We ran hybrid DFT (HSE06) on a hexagonal Al1 Cu5(10-10) slab (No. 189) (t_film = 7.6 Å) and found that its density of states within about 0.2 eV of the Fermi level is 0.248 states/eV per atom.
We ran DFT-PBEsol on a (100) surface slab of In8 Se1 (roughly 11 Å in thickness, outermost In sites occupied by Fe) and found that its net moment is 0.5 μB per atom.
We ran mBEEF on neutral Va_{Hf} (next to 4 Cu and 9 Hf) in tetragonal Cu1 Hf4 Rh1 (No. 123) (24-atom supercell, referenced to the pure elements) (remark: doubtful: it includes the strain energy of another functional's geometry) and found that its defect formation energy is 3.5 eV.
We ran HISS on W_{Nb} in rhombohedral C4 Nb1 Ta2 V1 (No. 166) (1/4 substitution) and found that its density of states within about 0.4 eV of the Fermi level is 0.276 states/eV per atom.
We ran SCAN+rVV10 on a (0001) surface slab of In3 Rh2 (roughly 11 angstroms thick) and found that its density of states within about 0.2 eV of the Fermi level is 0.516 states/eV per atom.
We ran DFT (LDA) on Co3PtPd (R3m) and found that its computed band gap is 0.0 eV.
We ran hybrid DFT (HSE06) on a tetragonal Pt4 Ru5(110) slab (No. 139) (t_film = 11.5 Å) (remark: doubtful: it includes the strain energy of another functional's geometry) and found that its surface energy is 2.4 J/m².
When As_{Se} (next to 3 Be and 1 Zn) in monoclinic Be2 Hg1 Se4 Zn1 (No. 8) (6.25% As-doped) is calculated with DFT (r2SCAN), the lattice constant a is 13.22 Å, the lattice constant b is 3.855 Å, the lattice constant c is 6.764 Å, the mean distance from the doped site to its 4 nearest neighbours is 2.290 Å and the change in volume per atom is -0.657 %.